Computed values

formula, symmetry, system, functional, result
SnPbO2, Cm, -, rev-vdW-DF2, electron band mass 0.32 m_e
In8Te4Se3S, -, isolated sheet, PBE, hole conductivity effective mass (directional harmonic mean) 0.230 m_e
ZrMoPCl, Pmm2, -, LDA, volume per atom 16 Å³/atom
La2FeAlO6, R-3, -, SevenNet-l3i5 (machine-learned potential), lowest optical phonon frequency at Γ (imaginary shown as negative) 39.76 cm⁻¹